With r2SCAN+rVV10, we obtain for perovskite CaTiO3 with 1 La for Ca and 1 K for Ca in 8 formula units (lowest arrangement found, stress-free, space group R3, pseudocubic axes a ≤ b ≤ c) (remark: not checked against measurements; the perovskite cell's tilts and polarity may come from its cation order) a mean bond angle at the anions that join octahedra of 157.2 degrees.